r2SCAN run on SnTa₈ (R3̄) finished: modulus of rigidity = 57 GPa, Young's modulus = 157 GPa
r²SCAN+rVV10 run on cubic GaN(110)/cubic GaAs(110) junction finished: work of separation W_sep = 1.39 J m-2, shortest film–substrate distance = 1.94 angstrom, interfacial dipole = -0.238 eV
r²SCAN+rVV10 run on orthorhombic Sb₂S₃(100)/orthorhombic MoO₃(100) junction finished: work of separation W_sep = 0.203 J m-2, shortest film–substrate distance = 3.00 angstrom, interfacial dipole = -0.916 eV
r²SCAN+rVV10 run on orthorhombic Bi₂TeO₆(010)/hexagonal ZnO(112̄0) junction finished: work of separation W_sep = 2.29 J m-2, shortest film–substrate distance = 1.96 angstrom, interfacial dipole = 0.599 eV